Simulation summary

BiKNa2 [Fm-3m, cubic] by LDA => longitudinal wave velocity of the polycrystalline aggregate 3.046 km/s, aggregate shear-wave velocity VS 1.818 km/s, elastic Debye temperature θD 197.0 K
CaSiZn [Imma, orthorhombic] by PBEsol => longitudinal wave velocity of the polycrystalline aggregate 5.677 km/s, aggregate shear-wave velocity VS 3.405 km/s, elastic Debye temperature θD 427.2 K
InAl2GaP2Bi2 [Amm2] by HSE06 => longitudinal wave velocity of the polycrystalline aggregate 4.273 km/s, aggregate shear-wave velocity VS 2.408 km/s, elastic Debye temperature θD 265.7 K
Rb3RhH6 [Fm-3m] by PET-OMat-S (machine-learned potential) => longitudinal wave velocity of the polycrystalline aggregate 3.262 km/s, aggregate shear-wave velocity VS 1.890 km/s, elastic Debye temperature θD 243.1 K
GeSnV2Zr2 [Imma, orthorhombic] by HSE06 => longitudinal wave velocity of the polycrystalline aggregate 5.540 km/s, aggregate shear-wave velocity VS 2.832 km/s, elastic Debye temperature θD 360.1 K
Au3Ir [Pm-3m, cubic] by SevenNet-0 (machine-learned potential) => longitudinal wave velocity of the polycrystalline aggregate 3.208 km/s, aggregate shear-wave velocity VS 1.125 km/s, elastic Debye temperature θD 147.9 K
Al2Ca6Cd3Mg [I4mm, tetragonal] by PBEsol => longitudinal wave velocity of the polycrystalline aggregate 4.451 km/s, aggregate shear-wave velocity VS 2.657 km/s, elastic Debye temperature θD 293.5 K
Ba2Se6SnTi [Fm-3m, cubic] by PBEsol => longitudinal wave velocity of the polycrystalline aggregate 3.862 km/s, aggregate shear-wave velocity VS 1.975 km/s, elastic Debye temperature θD 219.1 K
Ga4La2MgNi4Sc [C2/m, monoclinic] by PBEsol => longitudinal wave velocity of the polycrystalline aggregate 4.334 km/s, aggregate shear-wave velocity VS 1.939 km/s, elastic Debye temperature θD 249.8 K
CaCu2Pt6Sr3 [R3m, rhombohedral] by PBEsol => longitudinal wave velocity of the polycrystalline aggregate 3.987 km/s, aggregate shear-wave velocity VS 2.074 km/s, elastic Debye temperature θD 260.7 K
CN2Ti6Zr3 [C2/m, monoclinic] by PBEsol => longitudinal wave velocity of the polycrystalline aggregate 6.782 km/s, aggregate shear-wave velocity VS 3.893 km/s, elastic Debye temperature θD 522.7 K
As3BiGa4 [P-43m, cubic] by PBEsol => longitudinal wave velocity of the polycrystalline aggregate 4.226 km/s, aggregate shear-wave velocity VS 2.417 km/s, elastic Debye temperature θD 274.3 K